HSE run on Cs2O8IBr (I-4m2) (remark: doubtful: two programs disagree under PBEsol) finished: calculated energy band gap = 4.82 eV
r²SCAN run on CaAl2SiSn (P3m1) finished: calculated energy band gap = 0.00 eV
r²SCAN run on Al3NPAs (Imm2) (remark: without LO-TO splitting) finished: top zone-centre optical mode = 535 1/cm
r²SCAN run on YNi3Au2 (P6/mmm), on the lattice of YNi3Cu2 finished: calculated energy band gap = 0.00 eV
TASK run on LiHfPtAl (F-43m) finished: calculated energy band gap = 1.82 eV
r²SCAN run on La2PtCu (Amm2), -3.6% biaxial strain in the (100) plane (remark: without LO-TO splitting) finished: top zone-centre optical mode = 144 1/cm
r²SCAN run on LiLaNBr (R3m) finished: volume per atom = 21.5 A^3/atom
r²SCAN run on B2 iron monosilicide, -2% biaxial strain in the (111) plane finished: softest optical mode frequency at q = 0 (negative if unstable) = 297.7 1/cm